Relaxed structures from a DFT study of Be on B's site next to a vacancy of B in BN (F-43m)

They can include metastable forms and reference structures, such as a clean host or a free molecule. Learned potentials proposed many of the starting structures, and made any amorphous part.

A periodic cell (B126BeN128, charge -1, net moment 3 μB), relaxed in r2SCAN:
255
Lattice="-7.2192 7.2192 7.2192 7.2192 -7.2192 7.2192 7.2192 7.2192 -7.2192" pbc="T T T"
N 6.317 8.119 -6.314
B 5.415 7.218 -5.413
N 4.509 4.517 -4.507
N 6.316 6.316 -4.511
N 4.512 8.121 -4.511
B 3.606 3.612 -3.606
B 5.413 5.416 -3.608
N 4.51 2.707 -2.706
N 2.705 4.512 -2.704
N 6.315 4.512 -2.708
N 9.909 4.493 -2.711
N 4.511 6.318 -2.706
B 3.61 1.803 -1.802
B 10.828 1.805 -1.806
B 1.806 3.606 -1.799
B 5.414 3.611 -1.806
B 9.02 3.605 -1.81
B 3.606 5.416 -1.804
B 7.222 5.415 -1.808
B 5.414 7.219 -1.805
B 3.606 9.023 -1.807
N 0.903 0.9 -0.9
N 4.512 0.902 -0.901
N 11.731 0.901 -0.902
N 2.711 2.702 -0.9
N 6.318 2.709 -0.905
N 9.926 2.704 -0.904
N 0.915 4.497 -0.897
N 4.512 4.514 -0.904
N 8.121 4.512 -0.905
N 2.706 6.315 -0.901
N 6.316 6.318 -0.904
N 4.51 8.12 -0.904
N 2.705 9.924 -0.906
B 3.61 -0.002 0.007
B 7.22 0 -0.001
B 10.829 0.001 0
B 1.808 1.8 0.006
B 5.417 1.807 -0.001
B 9.026 1.806 -0.003
B 0.004 3.605 0.006
B 3.61 3.61 0
B 7.222 3.613 -0.004
B 1.805 5.41 0.005
B 5.415 5.417 -0.003
B 3.606 7.217 -0.001
B 7.217 7.22 0.002
B 1.796 9.017 -0.007
B 5.41 9.022 0
B 3.606 10.823 -0.004
B 1.8 12.629 -0.002
N 4.509 -0.904 0.904
N 8.119 -0.9 0.903
N 11.73 -0.902 0.904
N 2.71 0.899 0.907
N 6.326 0.907 0.893
N 9.929 0.903 0.899
N 0.906 2.701 0.908
N 4.517 2.717 0.893
N 8.127 2.713 0.896
N 11.733 2.703 0.905
N -0.899 4.497 0.917
N 2.711 4.508 0.906
N 6.319 4.519 0.896
N 0.913 6.312 0.915
N 4.511 6.316 0.902
N 2.705 8.118 0.901
N 6.313 8.121 0.904
N 0.896 9.92 0.898
N 4.509 9.92 0.898
N 2.7 11.719 0.891
N 0.893 13.531 0.895
B 3.608 -1.802 1.814
B 7.211 -1.799 1.812
B 10.825 -1.801 1.81
B 1.817 -0.005 1.819
B 5.407 -0.006 1.817
B 9.024 0.005 1.803
B 0.004 1.8 1.81
B 3.61 1.797 1.815
B 7.225 1.812 1.8
B 10.831 1.805 1.804
B -1.801 3.606 1.808
B 1.809 3.604 1.81
B 5.421 3.616 1.8
B 9.029 3.615 1.8
B 0.003 5.409 1.807
B 3.611 5.411 1.808
B 7.222 5.418 1.802
B 1.805 7.213 1.806
B 5.412 7.218 1.806
B -0.008 9.017 1.798
B 3.605 9.02 1.802
B 1.797 10.822 1.799
B -0.004 12.629 1.802
N 2.638 -0.979 2.639
N 4.596 0.987 2.626
N 8.117 -2.705 2.711
N 6.311 -0.902 2.707
N 9.925 -0.9 2.709
N 0.905 0.899 2.711
N 8.134 0.907 2.693
N -0.902 2.702 2.712
N 2.71 2.704 2.712
N 6.329 2.732 2.689
N 9.931 2.711 2.703
N -2.706 4.512 2.707
N 0.905 4.508 2.712
N 4.514 4.512 2.708
N 8.127 4.519 2.703
N -0.903 6.315 2.708
N 2.709 6.315 2.711
N 6.316 6.317 2.707
N 0.899 8.118 2.707
N 4.51 8.12 2.707
N -0.908 9.924 2.707
N 2.701 9.919 2.703
N 0.89 11.719 2.702
B 7.217 -3.61 3.614
B 1.812 -1.803 3.61
B 5.392 -1.815 3.601
B 9.016 -1.799 3.616
B 0.005 -0.002 3.611
B 7.211 0.02 3.612
B 10.826 0.001 3.611
B -1.804 1.803 3.612
B 1.813 1.797 3.612
B 5.429 1.801 3.617
B 9.025 1.809 3.605
B -3.608 3.612 3.607
B -0.002 3.61 3.612
B 3.614 3.602 3.615
B 7.226 3.616 3.606
B -1.806 5.416 3.608
B 1.806 5.411 3.613
B 5.415 5.412 3.61
B -0.002 7.217 3.608
B 3.609 7.217 3.611
B -1.809 9.023 3.608
B 1.8 9.02 3.606
B 5.412 9.024 3.611
B -0.006 10.823 3.607
B 3.603 10.825 3.605
N 8.122 -4.516 4.515
N 6.323 -2.722 4.517
N 4.543 -1.048 4.545
N 0.902 -0.904 4.511
N 8.119 -0.901 4.514
N -0.903 0.902 4.514
N 9.926 0.903 4.51
N 6.366 0.956 4.459
N -2.708 2.707 4.512
N 0.891 2.717 4.518
N 4.513 2.709 4.514
N 8.135 2.722 4.507
N -4.508 4.517 4.511
N -0.906 4.514 4.513
N 2.706 4.512 4.515
N 6.318 4.514 4.511
N -2.708 6.318 4.512
N 0.901 6.316 4.513
N 4.511 6.316 4.513
N -4.513 8.121 4.514
N -0.905 8.12 4.512
N 2.706 8.119 4.511
N 6.315 8.12 4.514
N 0.896 9.92 4.51
N 4.51 9.923 4.511
N 2.625 0.987 4.597
B 7.22 -5.416 5.418
B 5.415 -3.611 5.417
B 3.6 -1.815 5.394
B 7.215 -1.805 5.434
B 1.815 -0.006 5.409
Be 5.399 0.024 5.4
B 9.015 -0.001 5.414
B -0.003 1.807 5.418
B 3.615 1.801 5.431
B 7.215 1.803 5.392
B -1.808 3.611 5.415
B 1.798 3.616 5.422
B 5.413 3.604 5.414
B 9.025 3.611 5.409
B -3.61 5.416 5.414
B -0.004 5.417 5.416
B 3.608 5.412 5.417
B 7.218 5.413 5.413
B -5.414 7.218 5.416
B -1.807 7.219 5.415
B 1.804 7.218 5.414
B 5.413 7.218 5.415
B -0.002 9.022 5.412
N 6.319 -4.518 6.321
N 4.515 -2.722 6.325
N 2.706 -0.902 6.313
N 0.891 0.907 6.327
N 8.119 0.9 6.313
N -0.907 2.709 6.319
N 2.687 2.732 6.331
N 6.312 2.708 6.314
N -2.709 4.512 6.317
N 0.895 4.519 6.321
N 4.509 4.514 6.319
N 8.119 4.511 6.313
N -4.513 6.316 6.318
N -0.905 6.318 6.317
N 2.706 6.317 6.318
N 6.314 6.316 6.316
N 0.903 8.121 6.315
N 6.362 -0.955 6.364
N 4.458 0.956 6.368
B 5.416 -5.416 7.221
B 3.613 -3.61 7.218
B 1.81 -1.799 7.213
B 5.432 -1.805 7.217
B 3.61 0.02 7.213
B 7.212 -0.019 7.214
B 1.799 1.812 7.227
B 5.391 1.803 7.216
B -0.006 3.613 7.224
B 3.604 3.616 7.227
B 7.211 3.603 7.213
B -1.809 5.415 7.223
B 1.8 5.418 7.224
B 5.412 5.413 7.219
B 7.218 7.217 7.219
N 2.71 -2.705 8.119
N 0.901 -0.9 8.121
N 4.513 -0.901 8.121
N 2.691 0.907 8.135
N 6.311 0.899 8.121
N 0.894 2.713 8.128
N 4.506 2.722 8.137
N -0.907 4.512 8.123
N 2.701 4.519 8.128
N 6.312 4.511 8.121
B 3.614 -1.799 9.017
B 1.802 0.005 9.026
B 5.412 -0.001 9.017
B -0.005 1.806 9.028
B 3.603 1.809 9.026
B -1.812 3.605 9.021
B 1.799 3.615 9.03
B 5.407 3.611 9.027
N 2.707 -0.9 9.926
N 0.897 0.903 9.931
N 4.509 0.903 9.927
N -0.906 2.704 9.927
N 2.702 2.711 9.932
N -2.713 4.493 9.911
B 1.808 -1.801 10.827
B -0.002 0.001 10.831
B 3.609 0.001 10.827
B 1.802 1.805 10.832
N 0.902 -0.902 11.732

A periodic cell (B126BeN128, charge -2, net moment 2 μB), relaxed in r2SCAN:
255
Lattice="-7.2192 7.2192 7.2192 7.2192 -7.2192 7.2192 7.2192 7.2192 -7.2192" pbc="T T T"
B 7.231 5.416 -5.414
B 5.418 7.217 -5.41
N 4.516 4.509 -4.506
N 8.128 4.537 -4.526
N 6.318 6.321 -4.51
N 4.514 8.121 -4.508
B 3.618 3.605 -3.602
B 7.247 3.622 -3.619
B 5.416 5.416 -3.603
B 3.609 7.22 -3.605
N 4.512 2.708 -2.704
N 8.087 2.866 -2.669
N 2.707 4.513 -2.704
N 6.306 4.532 -2.701
N 4.508 6.323 -2.702
N 2.705 8.123 -2.705
N 4.509 9.926 -2.707
B 3.618 1.807 -1.807
B 1.804 3.608 -1.805
B 5.417 3.613 -1.786
B 9.033 3.627 -1.833
B 3.604 5.422 -1.795
B 7.215 5.419 -1.801
B 1.801 7.222 -1.798
B 5.408 7.225 -1.798
B 3.606 9.027 -1.799
B 1.805 10.826 -1.801
N 4.514 0.908 -0.909
N 11.739 0.895 -0.894
N 2.706 2.71 -0.902
N 9.924 2.707 -0.911
N 6.271 2.761 -0.858
N 4.496 4.53 -0.895
N 8.115 4.533 -0.892
N 2.7 6.323 -0.898
N 6.31 6.326 -0.896
N 0.9 8.121 -0.9
N 4.507 8.127 -0.897
N 2.707 9.929 -0.901
N 0.906 11.73 -0.901
B 0.004 0 0
B 3.62 0.009 -0.01
B 1.807 1.807 -0.002
B 5.422 1.826 -0.009
B 9.022 1.785 -0.014
B 12.631 1.801 -0.003
B 3.606 3.617 0.005
B 7.2 3.612 -0.005
B 10.819 3.602 -0.013
B 1.796 5.416 0.002
B 5.404 5.424 0.009
B 9.017 5.417 -0.002
B -0.005 7.214 0.004
B 3.595 7.234 0.018
B 7.212 7.224 0.005
B 1.803 9.026 0.02
B 0.013 10.82 0.016
N 0.906 -0.894 0.897
N 4.521 -0.89 0.893
N 8.129 -0.917 0.916
N 11.739 -0.91 0.91
N -0.901 0.902 0.903
N 2.709 0.908 0.9
N 6.323 0.908 0.899
N 9.941 0.897 0.914
N 0.9 2.707 0.901
N 4.5 2.713 0.914
N 8.119 2.707 0.9
N 11.728 2.702 0.899
N 2.7 4.514 0.906
N 6.31 4.529 0.918
N 9.92 4.509 0.897
N 0.893 6.298 0.888
N 4.503 6.326 0.912
N 2.696 8.13 0.915
N 0.91 9.924 0.912
N -0.896 11.729 0.907
B 7.226 -1.804 1.805
B 10.835 -1.812 1.812
B 1.809 0.003 1.801
B 5.424 0.009 1.794
B 9.03 -0.004 1.805
B -0.001 1.805 1.804
B 3.609 1.811 1.805
B 7.221 1.807 1.795
B 10.829 1.799 1.804
B 1.8 3.613 1.807
B 5.409 3.616 1.808
B 9.017 3.604 1.796
B -0.012 5.408 1.797
B 3.598 5.423 1.814
B 7.211 5.42 1.809
B 1.779 7.238 1.835
B 5.399 7.232 1.815
B 0.03 9.007 1.843
B 3.571 9.062 1.844
B -1.79 10.817 1.816
B 1.837 10.816 1.833
N 4.537 -2.678 2.699
N 8.123 -2.711 2.712
N 2.713 -0.891 2.701
N 6.326 -0.893 2.705
N 9.93 -0.906 2.713
N 0.902 0.905 2.707
N 4.515 0.908 2.705
N 8.125 0.903 2.707
N -0.905 2.705 2.706
N 2.704 2.709 2.711
N 6.317 2.709 2.708
N 9.923 2.704 2.706
N 0.898 4.508 2.706
N 4.509 4.514 2.713
N 8.118 4.512 2.707
N -0.928 6.278 2.688
N 2.701 6.314 2.713
N 6.313 6.322 2.714
N 0.824 8.028 2.655
N 4.503 8.128 2.716
N -0.895 9.924 2.712
N 2.772 10.017 2.658
B 1.81 -1.801 3.604
B 5.42 -1.797 3.599
B 9.026 -1.807 3.613
B 0 0.001 3.612
B 3.613 0.003 3.605
B 7.223 0.003 3.606
B -1.806 1.805 3.612
B 1.804 1.807 3.61
B 5.417 1.806 3.608
B 9.023 1.804 3.609
B -0.002 3.612 3.608
B 3.608 3.612 3.614
B 7.219 3.608 3.61
B 10.823 3.605 3.606
B -1.814 5.406 3.599
B 1.799 5.422 3.615
B 5.414 5.414 3.615
B 9.021 5.411 3.608
B -0.009 7.224 3.592
B 3.589 7.23 3.614
B 7.215 7.221 3.613
B -1.792 9.004 3.612
B 5.4 9.026 3.611
B 3.591 10.824 3.577
N 2.723 -2.679 4.506
N 6.317 -2.707 4.509
N 0.901 -0.894 4.513
N 4.517 -0.893 4.508
N 8.121 -0.902 4.513
N -0.904 0.906 4.515
N 2.707 0.905 4.511
N 6.319 0.904 4.512
N 0.902 2.707 4.512
N 4.514 2.706 4.514
N 8.121 2.705 4.513
N -0.905 4.507 4.508
N 2.709 4.507 4.516
N 6.32 4.508 4.515
N 9.921 4.507 4.51
N -2.723 6.301 4.504
N 0.899 6.305 4.514
N 4.523 6.302 4.52
N -0.953 8.066 4.456
N 6.316 8.121 4.514
N 4.509 9.927 4.506
N 2.776 8.026 4.597
B 5.404 -3.615 5.404
B 3.61 -1.801 5.402
B 7.215 -1.808 5.412
B 1.802 0.001 5.414
B 5.414 0 5.411
B -0.001 1.808 5.416
B 3.61 1.804 5.415
B 7.221 1.803 5.42
B -1.804 3.614 5.412
B 1.806 3.611 5.417
B 5.421 3.604 5.421
B -3.61 5.414 5.407
B 0.003 5.421 5.409
B 3.616 5.406 5.423
B 7.223 5.41 5.419
B -5.411 7.221 5.411
B -1.797 7.222 5.385
B 1.801 7.218 5.423
B 5.413 7.215 5.418
Be 0.022 9 5.387
B 3.586 9.027 5.393
N 8.122 -6.315 6.315
N 6.314 -4.515 6.313
N 4.508 -2.709 6.31
N 8.118 -2.712 6.312
N 2.705 -0.898 6.315
N 6.312 -0.907 6.311
N 0.899 0.906 6.318
N 4.509 0.902 6.314
N -0.9 2.709 6.314
N 2.709 2.705 6.319
N 6.321 2.703 6.321
N -2.703 4.517 6.309
N 0.906 4.508 6.319
N 4.521 4.501 6.323
N -4.51 6.324 6.308
N -0.897 6.317 6.31
N 2.726 6.285 6.335
N 6.321 6.313 6.321
N 0.956 8.067 6.364
B 7.214 -3.614 7.213
B 5.407 -1.812 7.211
B 3.605 -0.003 7.215
B -1.809 1.816 7.223
B 1.803 1.804 7.22
B 5.418 1.797 7.224
B -3.604 3.619 7.221
B 0.002 3.613 7.218
B 3.616 3.603 7.226
B -5.404 5.419 7.216
B -1.796 5.424 7.209
B 1.812 5.406 7.227
B 5.423 5.407 7.226
B 0.025 7.222 7.211
B 3.614 7.21 7.223
N 6.309 -2.719 8.112
N 0.897 -0.896 8.125
N 4.502 -0.911 8.112
N -0.907 0.908 8.126
N 2.702 0.902 8.119
N 6.304 0.893 8.111
N -2.694 2.717 8.109
N 0.902 2.707 8.124
N 4.515 2.702 8.124
N -4.503 4.537 8.101
N -0.894 4.517 8.117
N 2.713 4.502 8.13
B 5.407 -3.615 9.017
B 3.602 -1.812 9.017
B 1.801 0 9.024
B 5.411 -0.011 9.018
B -0.005 1.808 9.027
B 3.611 1.798 9.024
B -1.806 3.62 9.018
B 1.808 3.605 9.03
B -3.599 5.421 9.014
N 4.5 -2.72 9.92
N 2.701 -0.907 9.922
N 0.9 0.903 9.928
N 4.499 0.897 9.911
N -0.904 2.709 9.926
N 2.708 2.705 9.929
B 3.61 -0.004 10.822
B 1.806 1.804 10.83
B -0.003 3.608 10.828
N 0.902 -0.903 11.731
N 2.706 0.903 11.728
N 0.902 2.705 11.731
B -0.003 1.803 12.632
